formula & symmetry & system & theory & remark & result & measured \\
\hline
Ta3W2Mo2 & P-1 & - & DFT-PBEsol & - & incompressibility 261 GPa & - \\
Sc$_{6}$RuGa$_{2}$(10$\bar{1}$0) surface & P$\bar{6}$2m & 6.6-Å-thick slab & PET-OMat-S (machine-learned potential) & - & specific surface energy 1.13 J/m^2 & - \\
Hf$_{2}$RuRh(110) surface & Fm$\bar{3}$m & 6.8-Å-thick slab & DFT-PBEsol & doubtful & electronic DOS in a window of about ±0.2 eV centered on the Fermi energy 0.617 states/eV per atom & - \\
CsBeBr3 & R3m & Cl substituting for Br, 1 in 27 & DFT-r2SCAN & - & cell length a 7.536 angstrom; c lattice constant 10.74 angstrom; average distance from the impurity site to its closest neighbour 1.912 angstrom; relative change in volume per atom -0.623 % & - \\
Pd3S2 & R32 & (0001) surface, 10.3 Å film & DFT-HSE06 & doubtful: it includes the strain energy of another functional's geometry & specific surface energy 0.60 J/m^2 & - \\
ZnN$_{2}$H$_{4}$Te & P2$_{1}$ & V$_{H}$ (q = 0) center (site 3 of 4), 32-atom supercell & r2SCAN+rVV10 & doubtful: differences from other cells or methods may come from unequal k-meshes, smearings or other settings & maximum spin magnetic moment on a single atom 0.267 μ_B & - \\
CdSnAs$_{2}$ & Fdd2 & - & DFT-r2SCAN & - & cell length a 8.700 angstrom; length of lattice vector b 8.705 angstrom; c lattice constant 12.01 angstrom; ρ$_{calc}$ 5.562 g/cm3; average distance from each atom to its closest neighbor 2.635 angstrom; average distance from Sn to its 4 nearest neighbors 2.626 angstrom & CdSnAs2 (chalcopyrite, I-42d): density = 5.72 g/cm³ \\
CuAlSe$_{2}$(11$\bar{2}$0) surface & R3m & 9.9-Å-thick slab & r2SCAN+rVV10 & - & specific surface energy 0.42 J/m^2 & - \\
CrCo$_{4}$ & C2/m & H$_{i}$ (q = 0) center, 30-atom supercell & DFT-r2SCAN & doubtful: the cells may be in different spin or electronic states, so their differences needn't come from the stated change & electronic DOS in a window of about ±0.4 eV centered on the Fermi energy 0.929 states/eV per atom; spin polarisation of the electronic states near the Fermi level -53.37 %; net μ$_{spin}$ per cell 33.5 μ_B; maximum spin magnetic moment on a single atom 2.769 μ_B & - \\
TiS₂I₂ & C2/m, #12 & neutral Ti-on-I antisite, supercell size: 30 atoms & DFT (LDA) & doubtful: the moment doesn't fit the electron count, so bands are partly filled on this k-mesh & net μ$_{spin}$ per cell 1.707 μ_B; maximum spin magnetic moment on a single atom 0.961 μ_B & - \\
Hf$_{2}$MoPt & Fm$\bar{3}$m & Zr$_{Hf}$ center, dopant: Zr, 6.25% & revTPSS & - & electronic DOS in a window of about ±0.4 eV centered on the Fermi energy 0.419 states/eV per atom & - \\
Ca2CoPt3Si4 & P-4m2 & neutral Co-on-Si antisite (site 2 of 3), 30-atom cell, from the pure elements & BEEF-vdW & doubtful: it includes the strain energy of another functional's geometry & formation energy 1.11 eV & - \\
Pt$_{4}$CuSe$_{8}$ & R$\bar{3}$m & P$_{Se}$ center (3-fold site), substitution level 1/16 & DFT-HSE06 & - & electronic DOS in a window of about ±0.4 eV centered on the Fermi energy 0.161 states/eV per atom & - \\
Ti$_{2}$Pt$_{2}$InBi & I$\bar{4}$2d & - & HISS & - & calculated lowest direct band-gap energy E$_{dir}$ 1.185 eV & - \\
KVS$_{2}$O$_{8}$ & R$\bar{3}$ & F$_{O}$ center (4-fold site), substitution level 1/32 & r2SCAN+rVV10 & - & calculated largest spacing between adjacent energy levels near the Fermi level 1.391 eV; calculated energy gap between occupied and unoccupied states 0.000 eV & - \\
MgRh4Zn2Ge & P4/mmm & neutral Zn-on-Rh antisite, 32-atom cell & r2SCAN+D3(BJ) & - & electronic DOS in a window of about ±0.4 eV centered on the Fermi energy 0.219 states/eV per atom & - \\
Cu$_{2}$Ti$_{3}$O$_{8}$ & C2/m & - & DFT-r2SCAN & not the ground state & maximum spin magnetic moment on a single atom 0.682 μ_B & - \\
α-UO$_{3}$(10$\bar{1}$0) surface & P$\bar{3}$m1 & 19.5-Å-thick slab & HISS+SOC & - & E$_{vac}$ − E$_{CBM}$ 5.62 eV & - \\
Au$_{2}$Cu$_{3}$In & P$\bar{6}$2m & - & DFT-r2SCAN & - & electronic DOS in a window of about ±0.2 eV centered on the Fermi energy 0.331 states/eV per atom & - \\
Ta$_{2}$RuPt(100) surface & I4/mmm & 8.1-Å-thick slab & HISS+SOC & - & work function φ 4.64 eV & - \\
Sr2Rh5Ge4 & Fmmm & neutral Ge-on-Rh antisite (site 3 of 3), 33-atom cell & r2SCAN+SOC & - & electronic DOS in a window of about ±0.4 eV centered on the Fermi energy 0.383 states/eV per atom & - \\
RhPd$_{3}$Te$_{6}$ & R3 & In$_{Pd}$ center (site 2 of 3), substitution level 1/12 & vdW-DF2 & doubtful: it includes the strain energy of another functional's geometry & ΔE$_{sub}$ -0.20 eV & - \\
HfMoCN & P31m & In$_{Mo}$ center (3-fold site), substitution level 1/9 & BEEF-vdW & - & electronic DOS in a window of about ±0.4 eV centered on the Fermi energy 0.333 states/eV per atom & - \\
AlB2-type VB$_{2}$ & - & Ta$_{V}$ center, substitution level 1/8 & DFT-r2SCAN & - & ΔE$_{sub}$ 0.48 eV & - \\
MgSc$_{2}$Ir(110) surface & P4/mmm & 4.4-Å-thick slab & DFT-HSE06 & doubtful: it includes the strain energy of another functional's geometry & specific surface energy 1.19 J/m^2 & - \\
CuAuSn & F$\bar{4}$3m & Sn$_{Au}$ (q = 0) center, 24-atom supercell & mBEEF & - & electronic DOS in a window of about ±0.4 eV centered on the Fermi energy 0.355 states/eV per atom & - \\
GeSe$_{2}$ & I$\bar{4}$2d & Pb$_{Ge}$ center, substitution level 1/10 & DFT-HSE06 & - & calculated largest spacing between adjacent energy levels near the Fermi level 1.855 eV; calculated energy gap between occupied and unoccupied states 1.855 eV & undoped GeSe2 (amorphous): optical gap = 2.25 eV \\
Zr$_{2}$TiC$_{2}$(010) surface & C2/m & 7.0-Å-thick slab & PBEsol+DMFT & - & maximum PM-phase persistent d-shell moment 0.098 μ_B; largest instantaneous d-shell moment m$_{inst}$ 1.550 μ_B; mass enhancement m*/m 1.047 & - \\
InBiS & - & I$_{S}$ center in a sheet, substitution level 1/12 & PBEsol+D3(BJ) & - & work function φ 3.52 eV & - \\
SrAuSn & Cmcm & - & DFT-PBEsol & - & cell length a 4.773 angstrom; length of lattice vector b 8.273 angstrom; c lattice constant 8.014 angstrom; ρ$_{calc}$ 8.465 g/cm3; average distance from each atom to its closest neighbor 2.972 angstrom; average distance from Sr to its 12 nearest neighbors 3.408 angstrom & - \\
Cs$_{2}$ZrCl$_{4}$Br$_{2}$(100) surface & C2/m & 12.8-Å-thick slab & TM & - & calculated energy gap 3.40 eV & - \\
RbH$_{2}$OF & Pnma & - & HISS & - & calculated energy gap 8.42 eV & - \\